Simulation summary

SiI$_3$N(C(CH$_3$)(NCH(CH$_3$)$_2$))(CH(CH$_3$)$_2$)* → SiI$_2$N(C(CH$_3$)(NCH(CH$_3$)$_2$))(CH(CH$_3$)$_2$)* + I* on Si-terminated NiSi$_2$(111) | optB88-vdW//rev-vdW-DF2 (remark: the same calculation in rev-vdW-DF2 missed its lab check; the barrier may be too low, as DFT didn't follow the whole path) | transition-state energy relative to the gas-phase reactant: -0.33 eV
free pair of neutral krypton and cadmium atoms, most stable electronic state found, E = 0 for the dissociated atoms | scalar-relativistic Hartree-Fock (remark: not checked against measurements) | interaction energy at a separation of 2.2 Å: 3.409 eV | interaction energy at a separation of 2.4 Å: 2.043 eV | interaction energy at a separation of 2.6 Å: 1.266 eV | interaction energy at a separation of 2.8 Å: 0.801 eV | interaction energy at a separation of 3 Å: 0.512 eV | interaction energy at a separation of 3.25 Å: 0.293 eV